compound; symmetry; system; functional; remark; electron affinity [eV]; measured
NaC; I41/acd; (110) surface, 9.5 Å film; PBE0@PBE; -; 0.91; -
Ga2In3P4As(11-20) surface; #160; 6.2 Å thick layer; DFT (PBEsol); -; 4.57; -
zinc blende boron phosphide(110) surface; #216; 20.8 Å thick layer; r2SCAN meta-GGA; -; 5.06; -
MgSiN2; P3m1; (11-20) surface, 7.7 Å film; r2SCAN meta-GGA; -; 2.79; -
ordered AlTe0.5Se0.5; -; free-standing 2D crystal; r2SCAN meta-GGA; -; 3.66; -
Bi2SeTe2; #160; free-standing 2D crystal, 2L; HSE06@PBE; doubtful; 4.96; -
Ga4Te2SeS; #8; free-standing 2D crystal, 1 layer thick; PBE+D3(BJ); doubtful; 4.04; -
chalcopyrite zinc tin phosphide(110) surface; -; 6.0 Å thick layer; DFT (PBEsol); -; 5.10; ZnSnP2 (chalcopyrite, I-42d): electron affinity 4.25 eV
HfSSe; -; neutral vacant selenium site (VSe) in a sheet, cell size N_atoms = 36; HSE06 hybrid DFT; doubtful: the step to a band edge, which was taken from another method's bands, may not hold here; 4.68; -
ordered Ga0.6Al0.4P(11-20) surface; #160; 3.9 Å thick layer; DFT (PBE); -; 3.73; -
ordered Hf0.5Ti0.5O2(010) surface; #18; 10.2 Å thick layer; DFT (PBE); -; 3.86; -
PtS2 (platinum disulfide); #164; free-standing 2D crystal, 2L; r2SCAN meta-GGA; -; 4.80; -